DFT results

- tetragonal ordered ZnS0.5Se0.5 [P-4m2, no. 115]: PBE atomic volume 21.8 Å^3/atom
- cubic Nb4CN3 [Pm-3m, no. 221]: PBE atomic volume 10.9 Å^3/atom